DFT results

* Y4CN(1 1 0) surface in Imma, 5.0 Å thick: hybrid DFT (HSE06) calculated band gap 0.00 eV
* Ti2Se3(10-11) surface in R-3c, 5.2 Å thick: DFT (r2SCAN) ionization potential (IP) 4.96 eV
* Pt2CoAl3 in P4/mmm: DFT (PBEsol) calculated band gap 0.00 eV
* Ti3CN2 in P21/m, substitutional Cl impurity at the C site (ClC), 1 out of 4: DFT (PBEsol) substitution energy 1.80 eV
* MgHg2Se3(1 0 0) surface in Imm2, 10.8 Å thick: WC EA 4.65 eV
* Ta5WAs6 in Amm2: MS-B86bl (remark: doubtful: it includes the strain energy of another functional's geometry) mixing enthalpy with respect to Cmcm WAs and Cmcm TaAs -10.34 meV per atom
* MgFeCr3AlO8 in R3m, neutral H interstitial defect (H_i), 28 atoms per supercell: vdW-DF-C09 (remark: not the ground state) D(E) averaged from about 0.4 eV below to about 0.4 eV above EF 0.233 states/eV per atom, DOS spin polarization near EF -98.23 %, net spin magnetization integrated over the cell 25 μB, largest atomic spin magnetic moment 3.449 μB
* Th2S2SeH2 in R-3m: r²SCAN+rVV10 (remark: doubtful) hole effective mass (harmonic mean over directions) 1.128 m₀
* Zr3ZnIn2 in P4/mmm, neutral H interstitial defect (H_i), 24 atoms per supercell: DFT (r2SCAN) D(E) averaged from about 0.4 eV below to about 0.4 eV above EF 0.632 states/eV per atom
* BaMoSbO6 in P312, neutral interstitial O (O_i), 27 atoms per supercell: hybrid DFT (HSE06) D(E) averaged from about 0.4 eV below to about 0.4 eV above EF 0.093 states/eV per atom
* TaSi2C3 in P3m1: DFT-LDA calculated band gap 0.00 eV
* TiAu3Zn2(1 1 0) surface in P4/mmm, 8.6 Å thick: hybrid DFT (HSE06) (remark: doubtful) DOS spin polarization near EF -6.85 %
* Ga6P3As2Sb in Pmm2, neutral Sb interstitial, 24-atom cell, from the pure elements: MACE-MPA-0 (machine-learned potential) E_form 2.71 eV
* InSeO3F in P21/m, substitutional P impurity at the O site (PO) (2-fold site), 1 out of 12: DFT (PBEsol) substitution energy 4.69 eV
* Ca3AsP2 in P-62m, substitutional Ga impurity at the As site (GaAs), 1 out of 6: DFT-LDA (remark: doubtful: it includes the strain energy of another functional's geometry) substitution energy 2.03 eV
* Te4AsP3S2 in Cm: rVV10 density ρ 4.565 g cm⁻³, mean nearest-neighbour distance 2.442 Å, lattice parameter a 20.39 Å, b-axis length 3.925 Å, c-axis length 6.859 Å, angle β between the conventional lattice vectors a and c 100.3 deg